Relaxed structures from a DFT study of interstitial C at the Si core of the Frank partial of vacancy type in SiC (P63mc)

They can include metastable forms and reference structures, such as a clean host or a free molecule. Learned potentials proposed many of the starting structures, and made any amorphous part.

The defect in the perfect supercell (C385Si384, charge -2), relaxed in r2SCAN:
769
Lattice="15.992 -20.1532 0 15.992 20.1532 0 0 0 12.3107" pbc="T T T"
Si 10.661 -10.079 -0.001
C 10.662 -8.19 -0.001
C 15.992 -8.192 -0.001
C 21.322 -8.191 -0.001
Si 7.107 -7.555 -0.001
Si 12.439 -7.56 -0.001
Si 17.769 -7.562 -0.001
Si 23.1 -7.558 0
C 7.113 -5.663 -0.001
C 12.442 -5.665 -0.001
C 17.769 -5.666 -0.001
C 23.097 -5.664 0
Si 5.331 -5.034 0.003
Si 10.664 -5.04 0
Si 15.993 -5.042 -0.001
Si 21.322 -5.041 0
Si 26.656 -5.034 0
C 10.669 -3.152 0
C 15.993 -3.153 0
C 21.318 -3.152 0
C 26.647 -3.148 0.001
Si 3.552 -2.52 0.012
Si 8.89 -2.52 0
Si 14.217 -2.521 0
Si 19.544 -2.521 0
Si 24.874 -2.518 0
C 14.219 -0.626 0
C 19.54 -0.626 0
C 24.859 -0.624 0
Si 10.671 -0.001 -0.001
Si 15.993 -0.001 0
Si 21.317 -0.002 0.001
Si 26.642 -0.005 0.001
C 10.671 1.889 -0.001
C 15.994 1.887 0
C 21.318 1.888 0
Si 12.444 2.519 -0.001
Si 17.769 2.52 0
Si 23.097 2.518 0
C 12.443 4.414 -0.001
C 17.769 4.414 -0.001
C 23.096 4.414 -0.001
Si 10.665 5.039 -0.001
Si 15.994 5.039 -0.001
Si 21.322 5.039 -0.001
C 10.664 6.927 -0.001
C 15.993 6.926 -0.001
C 21.322 6.926 -0.001
Si 14.216 7.56 0
Si 19.546 7.56 -0.001
C 14.215 9.451 0
Si 10.662 10.079 -0.001
Si 15.992 10.08 0
C 10.661 11.965 0
Si 12.44 12.602 0
C 12.436 14.492 0.001
Si 14.235 17.66 0.002
C 16.106 19.406 1.374
Si 15.107 -17.669 1.533
C 15.102 -15.751 1.532
Si 13.33 -15.128 1.535
Si 18.659 -15.129 1.537
C 13.326 -13.231 1.536
C 18.659 -13.232 1.536
Si 11.551 -12.601 1.537
Si 16.881 -12.605 1.536
C 11.55 -10.703 1.537
C 16.881 -10.705 1.537
C 22.212 -10.701 1.538
Si 7.995 -10.077 1.538
Si 13.327 -10.082 1.537
Si 18.657 -10.083 1.537
C 7.997 -8.19 1.538
C 13.328 -8.191 1.538
C 18.657 -8.192 1.538
C 23.988 -8.189 1.538
Si 9.773 -7.558 1.538
Si 15.104 -7.562 1.538
Si 20.434 -7.561 1.538
Si 25.766 -7.554 1.538
C 9.778 -5.665 1.538
C 15.105 -5.666 1.538
C 20.433 -5.665 1.538
C 25.763 -5.662 1.539
Si 7.998 -5.038 1.539
Si 13.329 -5.042 1.538
Si 18.657 -5.042 1.538
Si 23.989 -5.038 1.539
C 2.679 -3.18 1.519
C 8.008 -3.152 1.54
C 13.331 -3.152 1.539
C 18.656 -3.153 1.539
C 23.982 -3.151 1.539
C 29.32 -3.137 1.538
Si 6.224 -2.519 1.543
Si 11.554 -2.521 1.539
Si 16.881 -2.521 1.539
Si 22.209 -2.52 1.539
Si 27.547 -2.51 1.539
C 6.254 -0.621 1.541
C 11.559 -0.625 1.539
C 16.88 -0.626 1.539
C 22.201 -0.625 1.539
C 27.521 -0.621 1.542
Si 8.015 -0.001 1.538
Si 13.331 -0.001 1.539
Si 18.655 -0.001 1.539
Si 23.98 -0.002 1.54
C 2.711 1.915 1.527
C 8.013 1.891 1.539
C 13.332 1.888 1.539
C 18.656 1.888 1.538
C 23.981 1.888 1.538
C 29.313 1.882 1.536
Si 4.469 2.536 1.536
Si 9.782 2.52 1.538
Si 15.106 2.52 1.538
Si 20.433 2.519 1.538
Si 25.764 2.515 1.538
C 4.46 4.428 1.537
C 9.781 4.416 1.538
C 15.106 4.414 1.538
C 20.433 4.414 1.538
C 25.761 4.413 1.537
Si 8.002 5.04 1.538
Si 13.329 5.039 1.538
Si 18.658 5.039 1.538
Si 23.988 5.036 1.537
C 8 6.929 1.537
C 13.328 6.926 1.538
C 18.657 6.926 1.538
C 23.987 6.926 1.537
Si 6.221 7.556 1.538
Si 11.551 7.559 1.538
Si 16.881 7.56 1.538
Si 22.211 7.558 1.538
C 11.55 9.453 1.538
C 16.881 9.451 1.538
C 22.211 9.452 1.538
Si 7.997 10.076 1.538
Si 13.328 10.081 1.538
Si 18.657 10.08 1.538
C 13.326 11.964 1.538
C 18.659 11.962 1.538
Si 15.105 12.605 1.537
Si 20.437 12.597 1.539
C 15.104 14.49 1.536
C 20.445 14.478 1.539
Si 13.335 15.132 1.537
Si 18.664 15.12 1.529
Si 2.886 0.035 1.611
Si 29.33 -0.017 1.55
Si 16.848 17.698 1.601
C 1.429 -0.749 2.097
C 15.995 -18.284 3.066
Si 17.769 -17.673 3.066
C 17.772 -15.754 3.072
Si 15.994 -15.135 3.069
C 10.66 -13.229 3.075
C 15.993 -13.235 3.074
C 21.327 -13.225 3.078
Si 14.217 -12.605 3.074
Si 19.546 -12.603 3.075
C 8.884 -10.702 3.076
C 14.216 -10.705 3.075
C 19.547 -10.704 3.076
Si 10.662 -10.08 3.076
Si 15.993 -10.084 3.075
Si 21.323 -10.08 3.077
C 10.663 -8.191 3.077
C 15.992 -8.192 3.076
C 21.322 -8.191 3.077
Si 7.107 -7.556 3.077
Si 12.439 -7.56 3.076
Si 17.769 -7.562 3.076
Si 23.1 -7.558 3.077
C 7.114 -5.666 3.078
C 12.442 -5.665 3.077
C 17.769 -5.666 3.077
C 23.097 -5.664 3.077
Si 5.332 -5.032 3.074
Si 10.664 -5.04 3.078
Si 15.993 -5.042 3.077
Si 21.322 -5.041 3.077
Si 26.656 -5.033 3.077
C 5.34 -3.153 3.078
C 10.67 -3.152 3.078
C 15.993 -3.153 3.077
C 21.318 -3.152 3.077
C 26.647 -3.148 3.078
Si 3.543 -2.494 3.056
Si 8.891 -2.52 3.079
Si 14.217 -2.521 3.078
Si 19.544 -2.521 3.077
Si 24.875 -2.518 3.078
C 8.904 -0.624 3.082
C 14.219 -0.626 3.078
C 19.54 -0.626 3.077
C 24.859 -0.624 3.079
Si 5.421 0.006 3.119
Si 10.672 -0.001 3.079
Si 15.993 -0.001 3.077
Si 21.317 -0.002 3.077
Si 26.643 -0.005 3.081
C 5.363 1.9 3.08
C 10.672 1.889 3.079
C 15.994 1.887 3.077
C 21.318 1.888 3.077
C 26.645 1.887 3.078
Si 7.125 2.526 3.08
Si 12.444 2.52 3.078
Si 17.769 2.52 3.077
Si 23.097 2.518 3.076
Si 28.433 2.507 3.075
C 7.121 4.421 3.078
C 12.444 4.415 3.078
C 17.769 4.414 3.077
C 23.096 4.414 3.076
C 28.427 4.41 3.074
Si 5.337 5.038 3.079
Si 10.666 5.039 3.078
Si 15.993 5.04 3.077
Si 21.322 5.039 3.076
Si 26.655 5.033 3.075
C 10.664 6.927 3.077
C 15.993 6.926 3.077
C 21.322 6.926 3.077
Si 8.886 7.559 3.077
Si 14.216 7.56 3.077
Si 19.546 7.56 3.077
Si 24.877 7.556 3.076
C 8.886 9.453 3.077
C 14.215 9.452 3.077
C 19.546 9.451 3.077
Si 10.663 10.079 3.077
Si 15.992 10.082 3.077
Si 21.322 10.078 3.078
C 10.661 11.966 3.077
C 15.992 11.964 3.077
C 21.325 11.962 3.079
Si 12.441 12.603 3.076
Si 17.769 12.605 3.075
C 12.438 14.494 3.076
C 17.77 14.491 3.073
Si 15.987 15.128 3.082
C 15.969 16.983 3.113
Si 14.215 17.66 3.085
Si 15.983 20.11 3.079
C 3.721 -0.614 3.158
C 30.117 -0.623 3.161
Si 15.105 -17.659 4.602
C 15.102 -15.75 4.609
Si 13.328 -15.126 4.611
Si 18.655 -15.13 4.609
C 13.326 -13.231 4.613
C 18.658 -13.233 4.613
Si 11.551 -12.6 4.614
Si 16.881 -12.605 4.612
C 11.55 -10.703 4.615
C 16.881 -10.706 4.614
C 22.212 -10.701 4.616
Si 7.996 -10.076 4.615
Si 13.328 -10.082 4.614
Si 18.657 -10.083 4.614
C 7.998 -8.189 4.616
C 13.328 -8.191 4.615
C 18.657 -8.192 4.615
C 23.987 -8.189 4.616
Si 9.773 -7.558 4.616
Si 15.104 -7.561 4.615
Si 20.434 -7.561 4.615
Si 25.766 -7.555 4.616
C 9.778 -5.665 4.617
C 15.106 -5.666 4.616
C 20.433 -5.665 4.616
C 25.762 -5.663 4.616
Si 7.999 -5.038 4.615
Si 13.329 -5.042 4.616
Si 18.657 -5.042 4.616
Si 23.988 -5.039 4.616
C 8.008 -3.153 4.618
C 13.332 -3.152 4.617
C 18.655 -3.153 4.616
C 23.98 -3.151 4.616
C 29.303 -3.154 4.626
C 2.664 -3.136 4.608
Si 6.226 -2.518 4.615
Si 11.555 -2.521 4.617
Si 16.881 -2.521 4.616
Si 22.208 -2.52 4.616
Si 27.535 -2.517 4.623
C 11.561 -0.625 4.619
C 16.879 -0.626 4.616
C 22.199 -0.625 4.616
C 27.491 -0.624 4.639
Si 2.646 -0.02 4.598
Si 8.031 -0.001 4.634
Si 13.332 -0.001 4.617
Si 18.654 -0.001 4.615
Si 23.978 -0.002 4.617
C 2.667 1.879 4.612
C 8.015 1.891 4.62
C 13.333 1.888 4.617
C 18.655 1.888 4.616
C 23.979 1.888 4.616
C 29.303 1.891 4.625
Si 4.443 2.507 4.612
Si 9.783 2.521 4.619
Si 15.107 2.52 4.617
Si 20.432 2.519 4.615
Si 25.761 2.517 4.614
C 4.446 4.41 4.613
C 9.781 4.416 4.617
C 15.107 4.414 4.616
C 20.432 4.414 4.615
C 25.76 4.414 4.614
Si 8.002 5.039 4.617
Si 13.33 5.039 4.616
Si 18.657 5.04 4.616
Si 23.987 5.037 4.614
C 8 6.928 4.617
C 13.329 6.927 4.616
C 18.657 6.927 4.616
C 23.986 6.927 4.615
Si 6.22 7.556 4.616
Si 11.551 7.559 4.616
Si 16.881 7.561 4.616
Si 22.211 7.559 4.616
C 11.55 9.452 4.616
C 16.881 9.453 4.616
C 22.211 9.452 4.616
Si 7.997 10.076 4.616
Si 13.327 10.08 4.616
Si 18.657 10.082 4.615
C 13.325 11.963 4.616
C 18.657 11.966 4.615
Si 15.103 12.601 4.617
Si 20.432 12.603 4.614
C 15.098 14.483 4.621
C 20.435 14.494 4.614
Si 13.325 15.122 4.619
Si 18.652 15.134 4.607
Si 16.869 17.657 4.615
C 0.849 -0.624 4.712
C 6.284 -0.624 4.652
Si 29.272 -0.005 4.65
Si 17.763 -17.649 6.146
Si 15.989 -15.127 6.147
Si 3.547 -2.509 6.148
C 15.98 -18.264 6.16
C 17.768 -15.746 6.151
C 10.659 -13.225 6.153
C 15.992 -13.231 6.151
C 21.324 -13.23 6.154
Si 14.216 -12.601 6.151
Si 19.545 -12.603 6.152
C 8.884 -10.701 6.154
C 14.216 -10.703 6.153
C 19.546 -10.705 6.153
Si 10.661 -10.078 6.154
Si 15.993 -10.083 6.152
Si 21.322 -10.081 6.154
C 10.663 -8.19 6.154
C 15.993 -8.192 6.154
C 21.322 -8.191 6.154
Si 7.106 -7.554 6.154
Si 12.439 -7.56 6.154
Si 17.769 -7.562 6.154
Si 23.099 -7.559 6.154
C 7.109 -5.661 6.154
C 12.442 -5.665 6.155
C 17.769 -5.666 6.155
C 23.096 -5.665 6.154
Si 5.327 -5.031 6.152
Si 10.664 -5.04 6.155
Si 15.993 -5.042 6.155
Si 21.322 -5.041 6.154
Si 26.651 -5.038 6.156
C 10.67 -3.152 6.156
C 15.994 -3.153 6.155
C 21.317 -3.152 6.154
C 26.638 -3.153 6.159
C 5.334 -3.146 6.154
Si 8.892 -2.52 6.157
Si 14.218 -2.521 6.155
Si 19.543 -2.521 6.154
Si 24.868 -2.519 6.157
C 3.557 -0.62 6.164
C 8.913 -0.625 6.168
C 14.221 -0.626 6.156
C 19.538 -0.626 6.154
C 24.847 -0.625 6.162
C 30.179 -0.624 6.178
Si 5.333 -0.006 6.159
Si 10.677 -0.001 6.162
Si 15.994 -0.001 6.155
Si 21.313 -0.001 6.154
Si 26.625 -0.001 6.162
Si 31.964 -0.007 6.194
C 5.337 1.887 6.155
C 10.673 1.889 6.157
C 15.995 1.887 6.155
C 21.316 1.888 6.154
C 26.638 1.892 6.157
Si 7.111 2.516 6.155
Si 12.445 2.52 6.156
Si 17.77 2.52 6.155
Si 23.094 2.52 6.153
Si 28.422 2.52 6.153
C 7.112 4.413 6.154
C 12.444 4.415 6.156
C 17.77 4.414 6.155
C 23.095 4.415 6.153
C 28.423 4.418 6.153
Si 5.33 5.031 6.152
Si 10.665 5.038 6.156
Si 15.994 5.039 6.155
Si 21.321 5.039 6.154
Si 26.65 5.037 6.152
C 10.664 6.927 6.155
C 15.993 6.926 6.155
C 21.321 6.927 6.154
Si 8.886 7.558 6.155
Si 14.216 7.56 6.155
Si 19.545 7.561 6.154
Si 24.876 7.558 6.154
C 8.885 9.452 6.155
C 14.216 9.452 6.155
C 19.545 9.453 6.154
Si 10.662 10.077 6.155
Si 15.993 10.081 6.155
Si 21.322 10.081 6.154
C 10.659 11.963 6.155
C 15.992 11.964 6.155
C 21.323 11.967 6.154
Si 12.438 12.598 6.155
Si 17.768 12.605 6.152
C 12.431 14.487 6.157
C 17.768 14.496 6.151
Si 15.986 15.123 6.156
C 15.984 17 6.165
Si 14.207 17.635 6.159
Si 15.094 -17.635 7.687
C 15.096 -15.735 7.689
Si 13.322 -15.115 7.689
Si 18.654 -15.125 7.69
C 13.325 -13.224 7.691
C 18.658 -13.231 7.691
Si 11.549 -12.596 7.692
Si 16.88 -12.601 7.689
C 11.549 -10.7 7.693
C 16.881 -10.703 7.691
C 22.211 -10.703 7.693
Si 7.995 -10.075 7.693
Si 13.327 -10.08 7.692
Si 18.658 -10.082 7.692
C 7.997 -8.188 7.693
C 13.328 -8.19 7.693
C 18.657 -8.192 7.693
C 23.986 -8.191 7.694
Si 9.773 -7.557 7.693
Si 15.105 -7.561 7.693
Si 20.434 -7.56 7.693
Si 25.764 -7.558 7.694
C 9.776 -5.663 7.693
C 15.106 -5.666 7.693
C 20.433 -5.665 7.694
C 25.758 -5.666 7.694
Si 7.996 -5.037 7.693
Si 13.329 -5.042 7.694
Si 18.658 -5.042 7.694
Si 23.985 -5.04 7.694
C 13.333 -3.153 7.694
C 18.656 -3.153 7.694
C 23.976 -3.153 7.694
C 29.305 -3.153 7.698
C 2.664 -3.145 7.693
C 8.002 -3.149 7.694
Si 6.219 -2.517 7.694
Si 11.556 -2.521 7.695
Si 16.881 -2.521 7.694
Si 22.204 -2.521 7.694
Si 27.532 -2.52 7.695
C 0.881 -0.623 7.719
C 6.229 -0.623 7.7
C 11.566 -0.626 7.697
C 16.88 -0.626 7.694
C 22.189 -0.626 7.693
C 27.514 -0.623 7.696
Si 2.661 -0.008 7.7
Si 8.003 -0.003 7.697
Si 13.335 -0.001 7.696
Si 18.654 -0.002 7.694
Si 23.963 -0.001 7.692
Si 29.299 -0.002 7.695
C 2.663 1.886 7.692
C 8.004 1.888 7.694
C 13.334 1.888 7.695
C 18.655 1.888 7.694
C 23.974 1.89 7.692
C 29.303 1.893 7.692
Si 4.439 2.511 7.692
Si 9.777 2.518 7.694
Si 15.107 2.52 7.694
Si 20.432 2.519 7.693
Si 25.753 2.522 7.69
C 4.443 4.411 7.692
C 9.777 4.414 7.694
C 15.107 4.414 7.694
C 20.433 4.414 7.693
C 25.756 4.418 7.691
Si 7.997 5.035 7.693
Si 13.33 5.039 7.694
Si 18.658 5.039 7.693
Si 23.984 5.039 7.692
C 7.998 6.925 7.693
C 13.329 6.927 7.694
C 18.657 6.927 7.693
C 23.985 6.928 7.692
Si 6.219 7.553 7.692
Si 11.552 7.559 7.694
Si 16.881 7.56 7.693
Si 22.209 7.56 7.693
C 11.55 9.452 7.694
C 16.881 9.452 7.693
C 22.21 9.454 7.693
Si 7.996 10.075 7.693
Si 13.328 10.079 7.694
Si 18.657 10.082 7.693
C 13.325 11.962 7.694
C 18.657 11.967 7.692
Si 15.103 12.6 7.694
Si 20.433 12.603 7.693
C 15.098 14.488 7.695
C 20.434 14.494 7.693
Si 13.322 15.117 7.696
Si 18.652 15.125 7.692
Si 16.869 17.637 7.698
C 15.981 -18.259 9.223
Si 17.763 -17.643 9.23
C 17.766 -15.741 9.23
Si 15.988 -15.116 9.225
C 10.657 -13.223 9.231
C 15.992 -13.224 9.228
C 21.324 -13.229 9.231
Si 14.214 -12.598 9.23
Si 19.545 -12.602 9.23
C 8.883 -10.7 9.231
C 14.215 -10.701 9.231
C 19.546 -10.704 9.231
Si 10.661 -10.077 9.231
Si 15.993 -10.082 9.231
Si 21.322 -10.081 9.231
C 10.662 -8.189 9.232
C 15.993 -8.191 9.232
C 21.322 -8.191 9.232
Si 7.106 -7.554 9.232
Si 12.439 -7.56 9.232
Si 17.769 -7.561 9.232
Si 23.099 -7.559 9.233
C 7.11 -5.661 9.232
C 12.441 -5.665 9.232
C 17.77 -5.666 9.232
C 23.096 -5.665 9.233
Si 5.328 -5.033 9.233
Si 10.663 -5.04 9.232
Si 15.994 -5.042 9.232
Si 21.322 -5.041 9.233
Si 26.65 -5.039 9.232
C 10.669 -3.151 9.232
C 15.994 -3.153 9.233
C 21.317 -3.152 9.234
C 26.639 -3.154 9.231
C 5.335 -3.147 9.233
Si 3.549 -2.514 9.235
Si 8.889 -2.519 9.232
Si 14.219 -2.521 9.233
Si 19.543 -2.521 9.233
Si 24.867 -2.52 9.231
C 3.555 -0.622 9.244
C 8.901 -0.625 9.232
C 14.222 -0.626 9.234
C 19.538 -0.626 9.234
C 24.84 -0.625 9.224
C 30.183 -0.621 9.226
Si 5.332 -0.005 9.238
Si 10.671 -0.002 9.232
Si 15.994 -0.001 9.233
Si 21.314 -0.001 9.234
Si 26.612 0 9.219
Si 31.975 -0.002 9.231
C 5.336 1.887 9.232
C 10.671 1.888 9.232
C 15.995 1.887 9.233
C 21.316 1.888 9.233
C 26.633 1.892 9.226
Si 7.11 2.516 9.232
Si 12.443 2.519 9.232
Si 17.77 2.52 9.233
Si 23.094 2.519 9.232
Si 28.414 2.527 9.223
C 7.111 4.413 9.232
C 12.443 4.414 9.232
C 17.77 4.414 9.232
C 23.095 4.415 9.232
C 28.419 4.423 9.225
Si 5.33 5.032 9.232
Si 10.665 5.038 9.232
Si 15.994 5.039 9.233
Si 21.321 5.039 9.232
Si 26.647 5.04 9.229
C 10.664 6.926 9.232
C 15.993 6.926 9.232
C 21.321 6.927 9.232
Si 8.886 7.557 9.232
Si 14.216 7.56 9.233
Si 19.545 7.56 9.232
Si 24.874 7.559 9.231
C 8.885 9.451 9.232
C 14.216 9.451 9.233
C 19.546 9.453 9.231
Si 10.662 10.077 9.232
Si 15.993 10.079 9.232
Si 21.322 10.08 9.232
C 10.659 11.963 9.233
C 15.992 11.962 9.232
C 21.323 11.967 9.232
Si 12.438 12.598 9.233
Si 17.768 12.603 9.233
C 12.431 14.486 9.233
C 17.767 14.494 9.232
Si 15.985 15.121 9.236
C 15.984 17.004 9.235
Si 14.205 17.635 9.238
C 27.471 -0.624 10.742
Si 29.231 0.007 10.724
Si 15.088 -17.616 10.75
C 15.092 -15.724 10.758
Si 13.319 -15.114 10.766
Si 18.654 -15.125 10.771
C 13.322 -13.223 10.769
C 18.658 -13.23 10.77
Si 11.548 -12.596 10.77
Si 16.88 -12.602 10.77
C 11.549 -10.7 10.77
C 16.881 -10.704 10.77
C 22.212 -10.702 10.77
Si 7.995 -10.076 10.771
Si 13.327 -10.08 10.77
Si 18.657 -10.082 10.77
C 7.997 -8.188 10.77
C 13.328 -8.19 10.771
C 18.657 -8.192 10.771
C 23.987 -8.19 10.771
Si 9.773 -7.558 10.771
Si 15.104 -7.561 10.771
Si 20.434 -7.56 10.771
Si 25.765 -7.556 10.772
C 9.777 -5.664 10.771
C 15.106 -5.665 10.771
C 20.433 -5.665 10.772
C 25.761 -5.664 10.773
Si 7.998 -5.037 10.772
Si 13.329 -5.041 10.771
Si 18.657 -5.042 10.772
Si 23.987 -5.039 10.772
C 8.006 -3.151 10.771
C 13.331 -3.152 10.771
C 18.655 -3.153 10.772
C 23.98 -3.151 10.773
C 29.309 -3.154 10.772
C 2.669 -3.141 10.769
Si 6.224 -2.518 10.773
Si 11.554 -2.521 10.772
Si 16.881 -2.521 10.772
Si 22.207 -2.52 10.772
Si 27.536 -2.518 10.768
C 0.876 -0.618 10.757
C 6.248 -0.624 10.765
C 11.56 -0.625 10.771
C 16.88 -0.626 10.773
C 22.198 -0.625 10.772
Si 2.657 -0.004 10.793
Si 8.011 -0.002 10.768
Si 13.332 -0.002 10.771
Si 18.655 -0.001 10.773
Si 23.976 -0.002 10.772
C 2.669 1.887 10.767
C 8.009 1.889 10.769
C 13.333 1.888 10.771
C 18.656 1.888 10.772
C 23.979 1.888 10.771
C 29.294 1.902 10.752
Si 4.444 2.512 10.773
Si 9.78 2.519 10.77
Si 15.107 2.519 10.771
Si 20.432 2.519 10.772
Si 25.759 2.518 10.77
C 4.445 4.412 10.771
C 9.779 4.415 10.771
C 15.106 4.414 10.771
C 20.433 4.414 10.771
C 25.76 4.415 10.769
Si 8 5.037 10.77
Si 13.33 5.039 10.771
Si 18.658 5.039 10.771
Si 23.986 5.038 10.771
C 7.999 6.927 10.77
C 13.328 6.926 10.771
C 18.657 6.926 10.771
C 23.986 6.927 10.77
Si 6.22 7.556 10.769
Si 11.551 7.559 10.771
Si 16.881 7.56 10.771
Si 22.21 7.559 10.771
C 11.549 9.451 10.771
C 16.881 9.451 10.771
C 22.211 9.452 10.77
Si 7.997 10.076 10.771
Si 13.326 10.078 10.772
Si 18.657 10.08 10.77
C 13.323 11.961 10.772
C 18.658 11.963 10.769
Si 15.101 12.598 10.77
Si 20.433 12.602 10.772
C 15.096 14.479 10.767
C 20.436 14.494 10.772
Si 13.326 15.12 10.77
Si 18.653 15.126 10.775
Si 16.87 17.634 10.787
C 30.044 -0.613 12.217
Si 31.802 0.036 12.174
C 15.975 -18.237 12.271
Si 17.77 -17.654 12.305
C 17.769 -15.746 12.308
Si 15.989 -15.128 12.307
C 10.659 -13.227 12.308
C 15.992 -13.231 12.307
C 21.327 -13.224 12.307
Si 14.215 -12.602 12.308
Si 19.546 -12.602 12.309
C 8.884 -10.701 12.309
C 14.215 -10.703 12.309
C 19.546 -10.704 12.309
Si 15.992 -10.083 12.309
Si 21.323 -10.08 12.309
C 5.344 -3.149 12.309
C 3.606 -0.619 12.301
C 8.903 -0.624 12.308
Si 5.363 -0.002 12.303
C 5.353 1.893 12.307
C 26.644 1.888 12.308
Si 7.12 2.519 12.309
Si 28.429 2.51 12.308
C 7.117 4.417 12.309
C 28.426 4.413 12.306
Si 5.337 5.038 12.308
Si 26.653 5.034 12.309
Si 8.886 7.558 12.309
Si 24.876 7.557 12.309
C 8.885 9.453 12.309
C 19.546 9.452 12.309
Si 21.322 10.078 12.309
C 15.991 11.961 12.309
C 21.325 11.962 12.308
Si 17.769 12.6 12.309
C 17.771 14.48 12.306
Si 15.996 15.122 12.302
C 16.002 16.977 12.299
